{"compound": "niobium tungsten tin sulfide NbW2SnS8", "space_group": "P3m1", "system": "Bi_W (site 2 of 2), 1/6 substitution", "method": "rVV10", "mean density of states in a window of roughly ±0.4 eV centred on EF [states/eV per atom]": 0.364}
{"compound": "intermetallic IrRhZnGa", "space_group": "F-43m", "method": "DFT (r2SCAN)", "mean density of states in a window of roughly ±0.4 eV centred on EF [states/eV per atom]": 0.255}
{"compound": "intermetallic Ta5NbRh2", "space_group": "P-4m2", "system": "Ti_Nb, 1/4 substitution", "method": "TM", "mean density of states in a window of roughly ±0.4 eV centred on EF [states/eV per atom]": 0.667}
{"compound": "Sc3Co2Zn3", "space_group": "P31m", "system": "Al substituting for Zn, 1 in 9", "method": "HISS", "remark": "doubtful: it relaxed to a cell whose proportions differ from the given one's by over 8%", "mean density of states in a window of roughly ±0.4 eV centred on EF [states/eV per atom]": 0.426}
{"compound": "europium zinc antimonide EuZn2Sb2", "space_group": "P-3m1", "system": "biaxially strained by -2% in the ordered crystal's own (0001) plane", "method": "DFT (r2SCAN)", "mean density of states in a window of roughly ±0.4 eV centred on EF [states/eV per atom]": 0.642, "spin polarization near EF [%]": 94.91, "largest atomic spin magnetic moment [Bohr magnetons]": 6.896}
{"compound": "intermetallic MnCoPdAu6", "space_group": "Cm", "method": "HISS", "mean density of states in a window of roughly ±0.4 eV centred on EF [states/eV per atom]": 0.229, "spin polarization near EF [%]": -3.76, "largest atomic spin magnetic moment [Bohr magnetons]": 4.630, "mixing enthalpy with respect to C2/m Mn2PdAu6 and C2/m Co2PdAu6 [meV/atom]": 3.271}
{"compound": "Nb3MoCo8", "space_group": "Cm", "system": "neutral Nb-on-Co antisite (site 6 of 6), 36-atom cell", "method": "DFT (r2SCAN)", "mean density of states in a window of roughly ±0.4 eV centred on EF [states/eV per atom]": 1.317}
{"compound": "intermetallic Sr5Tl3", "space_group": "Fmmm", "system": "Sn_Tl (10-fold site), 1/12 substitution", "method": "BEEF-vdW", "mean density of states in a window of roughly ±0.4 eV centred on EF [states/eV per atom]": 1.077}
{"compound": "barium hafnium molybdenum oxide Ba2HfMoO6", "space_group": "Fm-3m", "system": "neutral V_Hf, 40-atom supercell", "method": "DFT (PBEsol)", "mean density of states in a window of roughly ±0.4 eV centred on EF [states/eV per atom]": 0.219, "spin polarization near EF [%]": 0.03, "net spin magnetisation per cell [Bohr magnetons]": 0.658, "largest atomic spin magnetic moment [Bohr magnetons]": 0.211}
{"compound": "γ-VH2", "system": "W_V, 1/16 substitution", "method": "HSE12", "mean density of states in a window of roughly ±0.4 eV centred on EF [states/eV per atom]": 0.370}
{"compound": "intermetallic Mg3Ir2CuIn3", "space_group": "P-62m", "system": "Li_Mg, 1/9 substitution", "method": "r2SCAN+SOC", "mean density of states in a window of roughly ±0.4 eV centred on EF [states/eV per atom]": 0.396}
{"compound": "RuPdGa2", "space_group": "Fm-3m", "method": "DFT (LDA)", "mean density of states in a window of roughly ±0.4 eV centred on EF [states/eV per atom]": 0.449}
{"compound": "PuPt5", "space_group": "F-43m", "method": "HISS", "remark": "not the ground state", "mean density of states in a window of roughly ±0.4 eV centred on EF [states/eV per atom]": 0.848, "spin polarization near EF [%]": 44.70, "largest atomic spin magnetic moment [Bohr magnetons]": 4.679}
{"compound": "magnesium hafnium nitride MgHf3N", "space_group": "Cmcm", "system": "As_N, with 25% arsenic", "method": "DFT (LDA)", "mean density of states in a window of roughly ±0.4 eV centred on EF [states/eV per atom]": 0.603}
{"compound": "intermetallic SrAu2Ga", "space_group": "P6_3/mmc", "method": "DFT (PBEsol)", "mean density of states in a window of roughly ±0.4 eV centred on EF [states/eV per atom]": 0.465}
{"compound": "intermetallic Ti2FeAl3", "space_group": "P6_3/mmc", "method": "DFT (PBEsol)", "mean density of states in a window of roughly ±0.4 eV centred on EF [states/eV per atom]": 1.031, "largest atomic spin magnetic moment [Bohr magnetons]": 0.000}
{"compound": "intermetallic Au5Ag4Zn4", "space_group": "P-1", "system": "neutral V_Ag, 26-atom supercell", "method": "hybrid DFT (HSE06)", "remark": "doubtful", "mean density of states in a window of roughly ±0.4 eV centred on EF [states/eV per atom]": 0.273}
{"compound": "lanthanum zinc silicide LaZnSi", "space_group": "P-6m2", "system": "Au_Zn, 1/8 substitution", "method": "DFT (r2SCAN)", "mean density of states in a window of roughly ±0.4 eV centred on EF [states/eV per atom]": 0.594}
{"compound": "intermetallic Ba2Pd3AgIn4", "space_group": "C222", "method": "DFT (r2SCAN)", "mean density of states in a window of roughly ±0.4 eV centred on EF [states/eV per atom]": 0.548}
{"compound": "TaMo6", "space_group": "R-3", "method": "optB88-vdW", "mean density of states in a window of roughly ±0.4 eV centred on EF [states/eV per atom]": 0.572}
{"compound": "Ru2GeSi", "space_group": "Fm-3m", "system": "Fe substituting for Ru, 1 in 16", "method": "hybrid DFT (HSE06)", "mean density of states in a window of roughly ±0.4 eV centred on EF [states/eV per atom]": 0.121}
{"compound": "intermetallic TaRh4Al5", "space_group": "P4/mmm", "method": "hybrid DFT (HSE06)", "mean density of states in a window of roughly ±0.4 eV centred on EF [states/eV per atom]": 0.225}
{"compound": "intermetallic Ti4NiCo", "space_group": "P4/mmm", "method": "DFT (PBEsol)", "mean density of states in a window of roughly ±0.4 eV centred on EF [states/eV per atom]": 0.941, "spin polarization near EF [%]": -0.91}
{"compound": "intermetallic MgRh2Pt", "space_group": "P4/mmm", "system": "Cd_Mg, 1/8 substitution", "method": "vdW-DF2", "mean density of states in a window of roughly ±0.4 eV centred on EF [states/eV per atom]": 0.861}
{"compound": "iron cobalt boride FeCoB2", "space_group": "Amm2", "system": "Ni_Co, +2% biaxial strain in the (100) plane (indexed on the ordered cell), 16.7% Ni doping", "method": "DFT (PBEsol)", "mean density of states in a window of roughly ±0.4 eV centred on EF [states/eV per atom]": 0.647, "spin polarization near EF [%]": -19.36, "net spin magnetisation per cell [Bohr magnetons]": 4.927, "largest atomic spin magnetic moment [Bohr magnetons]": 0.966}
{"compound": "intermetallic Nb3Mo9Al4", "space_group": "P-4m2", "system": "neutral Mo_Al (next to 10 Mo and 2 Nb), 32-atom supercell", "method": "AM05", "mean density of states in a window of roughly ±0.4 eV centred on EF [states/eV per atom]": 0.546}
{"compound": "α″-Fe8N", "expt.": "ordered moment 2.8 μB (α'', powder, for Fe, 298 K, average over Fe sites, approximate, neutron diffraction)", "method": "DFT (r2SCAN)", "mean density of states in a window of roughly ±0.4 eV centred on EF [states/eV per atom]": 0.446, "spin polarization near EF [%]": -24.63, "largest atomic spin magnetic moment [Bohr magnetons]": 2.923}
{"compound": "intermetallic Sc5ZrRu6", "space_group": "C2/m", "method": "r2SCAN+SOC", "mean density of states in a window of roughly ±0.4 eV centred on EF [states/eV per atom]": 0.753}
{"compound": "intermetallic LaY2Pd9", "space_group": "P4/mmm", "system": "neutral V_Pd (site 1 of 4), 24-atom supercell", "method": "hybrid DFT (HSE06)", "mean density of states in a window of roughly ±0.4 eV centred on EF [states/eV per atom]": 0.238}
{"compound": "nickel copper sulfide Ni3CuS8", "space_group": "R-3", "system": "Zn_Ni, 1/6 substitution", "method": "GAM", "remark": "doubtful: the cells may be in different spin or electronic states, so their differences needn't come from the stated change", "mean density of states in a window of roughly ±0.4 eV centred on EF [states/eV per atom]": 0.477}
{"compound": "hafnium telluride HfTe3", "space_group": "P2_1/m", "system": "Sn_Hf, with 8.33% tin", "method": "r2SCAN+rVV10", "mean density of states in a window of roughly ±0.4 eV centred on EF [states/eV per atom]": 0.354}
{"compound": "tantalum niobium molybdenum phosphide TaNbMoP3", "space_group": "Amm2", "system": "neutral V_P (next to 2 Nb and 4 Ta), 30-atom supercell", "method": "r2SCAN+SOC", "mean density of states in a window of roughly ±0.4 eV centred on EF [states/eV per atom]": 0.388}